Computed values

formula & symmetry & method & compression modulus [GPa] \\
\hline
Ta$_{3}$SeI$_{7}$ & P6$_{3}$mc, no. 186 & r2SCAN+rVV10 & 32 \\
PaAl$_{3}$ & P6$_{3}$/mmc, no. 194 & r2SCAN & 102 \\
Ni6Si2B & P-62m & r2SCAN & 235 \\
Y$_{2}$MgS$_{4}$ & Pnma, no. 62 & r2SCAN & 66 \\
Sb$_{2}$AsSe$_{2}$ & C2/m, no. 12 & r2SCAN & 25 \\
TmCuGa$_{3}$ & I4mm, no. 107 & r2SCAN & 99 \\
CaZnIn & Pnma, no. 62 & r2SCAN & 49 \\
lanthanum aluminum germanide (LaAlGe) & I4$_{1}$md, no. 109 & r2SCAN & 76 \\
Pr$_{3}$Th$_{5}$As$_{8}$ & R$\bar{3}$m, no. 166 & r2SCAN & 93 \\
Mn$_{5}$SiB$_{2}$ & I4/mcm, no. 140 & r2SCAN+rVV10 & 175 \\
chalcopyrite BeGeAs$_{2}$ & - & r2SCAN+rVV10 & 79 \\
LuAgPb & P$\bar{6}$2m, no. 189 & r2SCAN & 77 \\
TlSc$_{4}$S$_{3}$ & P6$_{3}$/mmc, no. 194 & r2SCAN & 92 \\
Y$_{4}$BiTe$_{3}$ & I4/mmm, no. 139 & PBEsol & 67 \\
BiAsSe$_{3}$ & Pnma, no. 62 & r2SCAN+D4 & 26 \\
CuZn$_{2}$InSe$_{4}$ & I$\bar{4}$2m, no. 121 & r2SCAN & 63 \\